Computed values

MACE-MPA-0 (machine-learned potential) gives potassium sodium bismuth bromide (KNa2BiBr6) (R3, no. 146) ((0001) biaxial strain, ε = -0.8%) an energy relative to the unstrained cell of 0.304 meV/atom and a mean in-plane stress, positive in tension of -0.171 GPa. Tersoff (force field) gives SiC (I212121) (+1% biaxial strain in the (001) plane, other dimensions held) (remark: doubtful: it relaxed to a cell whose proportions differ from the given one's by over 8%) an energy relative to the unstrained cell of 3.462 meV/atom and a mean in-plane stress, positive in tension of 4.857 GPa. MS-B86bl gives TeO3 (R-3c, no. 167) ((11-20)-plane biaxial strain: -4.5%, cell clamped out of plane) an energy relative to the unstrained cell of 52.73 meV/atom and a mean in-plane stress, positive in tension of -16.61 GPa. MACE-MPA-0 (machine-learned potential) predicts that AgSc2AsSe2 (I-4m2, no. 119) (uniaxial ε_[100] = +3%, ε_⊥ = 0) has an energy relative to the unstrained cell of 5.134 meV/atom and a uniaxial stress, positive in tension of 1.891 GPa.